DFT results

Task: estimate the AM05 result for a Sb dopant on a Sn site in La₉AlSn₂ (space group P4/mmm, #123) (1 in 4) (remark: doubtful: it includes the strain energy of another functional's geometry).
Answer: substitutional energy -0.5 eV